{"formula": "AcPtAl", "sg": "Pnma", "xc": "r²SCAN", "total magnetic moment per atom [μB per atom]": 0.0}
{"formula": "CuSbS3", "sg": "R-3", "xc": "an optimally tuned hybrid (PBE-based, with a spin-orbit correction)", "computed energy difference ΔEg between the smallest direct and fundamental band gaps using the optimally tuned (OT) hybrid [eV]": 0.05}